formula & space group & system & functional & result \\
\hline
In2SbAs & P-4m2 & - & LDA & volume 30.8 Å³ per atom \\
MnZnS$_2$ & P4/mmm & - & PET-OMat-S (machine-learned potential) & energy of formation -0.52 eV per atom \\
GeSb$_2$Se$_2$Te$_2$ & R-3m & $\mathrm{Bi_{Se}}$, 1/8 substitution & optB88-vdW & density of states within about 0.4 eV of the Fermi level 0.359 states/eV per atom \\
wurtzite InSb & P63mc & (10-10) surface, 15.9 Å film & PBEsol & surface energy 0.38 J/m² \\